Calculated properties

crystal & symmetry & system & theory & remark & result \\
\hline
Fr3IrF6 & Fm-3m & Ir_i (q = 0), 30-atom host supercell & RS-DDH & - & calculated gap between filled and empty levels 3.790 eV; net spin moment of the cell 1 μB \\
ordered Mg0.5Cd0.25Zn0.25O & P4/mmm & V_Zn (q = 0), 32-atom host supercell & DFT-r2SCAN & doubtful: the moment doesn't fit the electron count, so bands are partly filled on this k-mesh & net spin moment of the cell 1.756 μB; largest spin moment on one atom 0.179 μB \\
AgZn4 & I4/mmm & (0 0 1) facet, 9.6 Å thick film & DFT-HSE06 & - & calculated band gap 0.00 eV \\
YbBi2O4I & P4/mmm & N substituting for O, 1 in 16 & r2SCAN+D3(BJ) & - & density of states within about 0.4 eV of the Fermi level 1.276 states/eV per atom \\
ordered In0.375Al0.625P0.75As0.25 & Pm & - & DFT-r2SCAN & - & lattice constant a 6.966 Å; lattice constant b 4.020 Å; lattice constant c 13.30 Å \\
Sc3Co2Zn3 & P31m & - & HISS & doubtful: it relaxed to a cell whose proportions differ from the given one's by over 8% & density of states within about 0.4 eV of the Fermi level 0.410 states/eV per atom \\
V2Ir3Zn & P4/mmm & Au_Zn, substituted fraction x = 1/4 & DFT-r2SCAN & - & density of states within about 0.4 eV of the Fermi level 0.845 states/eV per atom \\
Mo5Ag & P2/m & - & EAM (force field) & - & lowest optical phonon at the zone centre (negative if imaginary) 84.93 cm⁻¹ \\
Hf3Zr2TiAg6 & Cmm2 & - & DFT-HSE06 & - & volume 19.3 Å³ per atom \\
La2PtSe & R-3m & Cl substituting for Se, 1 in 7 & DFT-HSE06 & - & substitution energy 0.35 eV \\
Cu2ZnSiS3Se & Cm & Co_Cu, substituted fraction x = 1/8 & DFT-r2SCAN & - & calculated widest gap near the Fermi level 0.956 eV; calculated gap between filled and empty levels 0.956 eV \\
Rh2Pd7 & P-31m & (10-10) surface, 12.3 Å film & DFT-r2SCAN & - & surface energy 2.00 J/m² \\
Hf3ZrS6Se2 & P3m1 & neutral S vacancy (site 3 of 6), 48-atom cell & rVV10 & doubtful: the moment doesn't fit the electron count, so bands are partly filled on this k-mesh & net spin moment of the cell 1.605 μB; largest spin moment on one atom 0.167 μB \\
IrCo2AgAl4 & R-3m & - & DFT-PBEsol & - & formation energy -0.48 eV per atom \\
HfTi3C2N2 & Pmmm & neutral N vacancy (next to 2 Hf and 4 Ti), 32-atom cell & DFT-PBEsol & - & density of states within about 0.4 eV of the Fermi level 0.282 states/eV per atom \\
Ti3Mo2Pt & Cmmm & - & DFT-r2SCAN & - & lattice constant a 4.439 Å; lattice constant b 13.34 Å; lattice constant c 6.287 Å; density 9.467 g/cm³; mean distance to the nearest neighbour 2.704 Å; shortest distance between two atoms 2.688 Å \\